Within r2SCAN+rVV10, wz-Al0.67Sc0.33N with a cation-site Ga concentration of 50% (unstressed, one Ga24Sc16Al8N48 SQS, uniform polarity inversion across the flat-layer hexagonal state) (remark: not checked against measurements) is found to have an activation barrier for ferroelectric switching of 182.2 meV per formula unit and an energy of the switched state referenced to the as-built state, dopants staying on the same sites of 0.7 meV per formula unit.
Within r2SCAN+rVV10, wz-AlN with a cation-site Sc concentration of 8.33% (Al44Sc4N48 SQS (one configuration), (0001) film strained biaxially by +1%, homogeneous +P to -P or reverse switching through the layered hexagonal structure) (remark: not checked against measurements) is found to have an activation barrier for ferroelectric switching of 304.0 meV per formula unit and an energy of the switched state referenced to the as-built state, dopants staying on the same sites of 0.0 meV per formula unit.
Within GGA-PBEsol, polar orthorhombic (Pca21) HfO2 with Ta on 12.5% of the cation sites and N on 6.25% of the anion sites (stress-free, one quasi-random Hf28Ta4O60N4 cell, lowest unconstrained path found for polarization reversal in 32 formula units) (remark: not checked against measurements) is found to have an activation barrier for ferroelectric switching of 58.7 meV per formula unit.
Within r2SCAN+rVV10, wurtzite-type AlN with calcium substituted on 8.33% and silicon on 8.33% of the cation sites (stress-free, single Al40Ca4Si4N48 special quasirandom structure, lowest-barrier path found without constraints for polarization reversal in 48 formula units) (remark: not checked against measurements) is found to have an activation barrier for ferroelectric switching of 79.9 meV per formula unit.
Within LDA, wz-AlN with a cation-site Y concentration of 16.7% (Al40Y8N48 SQS (one configuration), (0001) film strained biaxially by -3%, homogeneous +P to -P or reverse switching through the layered hexagonal structure) (remark: not checked against measurements) is found to have an activation barrier for ferroelectric switching of 565.3 meV per formula unit and an energy of the switched state referenced to the as-built state, dopants staying on the same sites of 7.6 meV per formula unit.
polar orthorhombic (Pca21) HfO2 ((001) film at +1% biaxial strain, uniform polarization reversal through the tetragonal structure) was studied in r2SCAN+rVV10 (remark: not checked against measurements), where its activation barrier for ferroelectric switching equals 87.0 meV per formula unit and its P_s along c (ΔP/2) equals 50.5 μC cm⁻².
HfO2:(Gd,Ta) in the polar Pca2₁ phase, on 6.25% and 6.25% of cation sites respectively (no applied stress, Hf28Gd2Ta2O64 quasirandom supercell (one configuration), homogeneous reversal via polar-spacer layer interchange) was studied in r2SCAN+rVV10 (remark: not checked against measurements; another path to the same state is lower), where its activation barrier for ferroelectric switching equals 79.3 meV per formula unit.
Within LDA, Zr-doped Pca21 HfO2, 25% of cation sites, with (100)-layered dopants occupying adjacent cation planes in sequence (no applied stress, Hf24Zr8O64 supercell, polarity inversion in 32 f.u. via the lowest-energy unconstrained route found) (remark: not checked against measurements) is found to have an activation barrier for ferroelectric switching of 56.1 meV per formula unit.
polar o-phase ZrO2 with Si replacing 6.25% of the cations plane by plane, in adjacent cation planes normal to its b axis (no applied stress, Zr30Si2O64 supercell, polarity inversion in 32 f.u. via the lowest-energy unconstrained route found) was studied in GGA-PBEsol (remark: not checked against measurements), where its activation barrier for ferroelectric switching equals 42.5 meV per formula unit.
polar orthorhombic (Pca21) HfO2 with Sr on 3.12% of the cation sites and compensating vacancies on 1.56% of the O sites ((111) film at -3% biaxial strain, one quasi-random Hf31SrO63 cell, lowest unconstrained path found for polarization reversal in 32 formula units) was studied in r2SCAN+rVV10 (remark: not checked against measurements; the path passes a structure below both polar states), where its activation barrier for ferroelectric switching equals 22.3 meV per formula unit.
HfO2:(Lu,Ta) in the polar Pca2₁ phase, on 6.25% and 6.25% of cation sites respectively (stress-free, single Hf28Lu2Ta2O64 special quasirandom structure, lowest-barrier path found without constraints for polarization reversal in 32 formula units) was studied in HSE06 on r2SCAN+rVV10 geometries (remark: not checked against measurements), where its activation barrier for ferroelectric switching equals 69.8 meV per formula unit.
Within r2SCAN+rVV10, wurtzite-type AlN with zinc substituted on 8.33% and silicon on 8.33% of the cation sites ((0001) epitaxial film, +1% biaxial strain, alloy modeled by one Al40Zn4Si4N48 SQS, polarization reversal of 48 formula units along the lowest path found without constraints) (remark: not checked against measurements) is found to have an activation barrier for ferroelectric switching of 86.1 meV per formula unit.
Within GGA-PBEsol, polar orthorhombic (Pca21) Hf0.5Zr0.5O2 with Y on 6.25% of the cation sites and compensating vacancies on 1.56% of the O sites ((001) film at +2% biaxial strain, one quasi-random Hf15Zr15Y2O63 cell, uniform polarization reversal with oxygen crossing the cation planes, through Pbcm) (remark: not checked against measurements) is found to have an activation barrier for ferroelectric switching of 153.8 meV per formula unit, an energy of the switched state referenced to the as-built state, dopants staying on the same sites of 4.1 meV per formula unit and a P_s along c (ΔP/2) of 68.7 μC cm⁻².
Within r²SCAN, Hf0.5Zr0.5O2:(Gd,Ta) in the polar Pca2₁ phase, on 3.12% and 3.12% of cation sites respectively (stress-free, single Hf15Zr15GdTaO64 special quasirandom structure, lowest-barrier path found without constraints for polarization reversal in 32 formula units) (remark: not checked against measurements) is found to have an activation barrier for ferroelectric switching of 51.3 meV per formula unit.
Within r2SCAN+rVV10, HfO2:(Lu,Ta) in the polar Pca2₁ phase, on 3.12% and 3.12% of cation sites respectively (unstressed, one Hf30LuTaO64 SQS, uniform polarization inversion, polar → tetragonal → reversed polar) (remark: not checked against measurements) is found to have an activation barrier for ferroelectric switching of 81.6 meV per formula unit, an energy of the switched state referenced to the as-built state, dopants staying on the same sites of -1.1 meV per formula unit and a P_s along c (ΔP/2) of 53.9 μC cm⁻².
wurtzite AlN with Mg on 16.7% of the cation sites and Hf on 16.7% of the cation sites (stress-free, one quasi-random Al32Mg8Hf8N48 cell, lowest unconstrained path found for polarization reversal in 48 formula units) was studied in LDA (remark: not checked against measurements), where its activation barrier for ferroelectric switching equals 62.0 meV per formula unit.